When a neutral vacancy on the O sublattice (V_O) (site 1 of 2) in rhombohedral AlGa2O6Sc in R3, No. 146 (40-atom supercell) is calculated with DFT (PBE), the mean radial displacement of the defect's first coordination shell (positive outward) is -0.064 Å and the largest displacement magnitude among host-lattice atoms is 0.584 Å.
We ran DFT (PBEsol) on a neutral vacancy on the Y sublattice (V_Y) in orthorhombic NbSi4Y in Amm2, No. 38 (30-atom supercell) and found that its mean radial displacement of the defect's first coordination shell (positive outward) is -0.127 Å and its largest displacement magnitude among host-lattice atoms is 0.259 Å.
We ran PBE+D3(BJ) on a neutral S-on-Se antisite (next to 2 Sn and 1 Zr) in ZrSnS2Se2 in Pm (24-atom cell) and found that its mean radial displacement of the defect's first coordination shell (positive outward) is -0.040 Å and its largest displacement magnitude among host-lattice atoms is 0.074 Å.
We ran DFT (PBE) on a neutral vacancy on the Zn sublattice (V_Zn) in cubic Cd3S4Zn in P-43m, No. 215 (32-atom supercell) and found that its mean radial displacement of the defect's first coordination shell (positive outward) is 0.020 Å and its largest displacement magnitude among host-lattice atoms is 0.051 Å.
We ran DFT (PBEsol) on a neutral vacancy on the Pb sublattice (V_Pb) (site 2 of 3) in monoclinic Pb3S3Se2Sn2 in Cm, No. 8 (30-atom supercell) and found that its mean radial displacement of the defect's first coordination shell (positive outward) is 0.147 Å and its largest displacement magnitude among host-lattice atoms is 0.228 Å.
When a neutral Pt-on-Co antisite (Pt_Co) in delafossite CoO2Pt (28-atom supercell) is calculated with DFT (PBEsol), the mean radial displacement of the defect's first coordination shell (positive outward) is 0.102 Å and the largest displacement magnitude among host-lattice atoms is 0.104 Å.
We ran DFT (r2SCAN) on a neutral single vacancy (V_Si) (site 2 of 3) in open-framework Si (Si24) (36-atom supercell) and found that its mean radial displacement of the defect's first coordination shell (positive outward) is -0.080 Å and its largest displacement magnitude among host-lattice atoms is 0.133 Å.
When a neutral vacancy on the Mg sublattice (V_Mg) in brucite H2MgO2 (45-atom supercell) is calculated with r2SCAN+rVV10, the mean radial displacement of the defect's first coordination shell (positive outward) is 0.257 Å and the largest displacement magnitude among host-lattice atoms is 0.264 Å.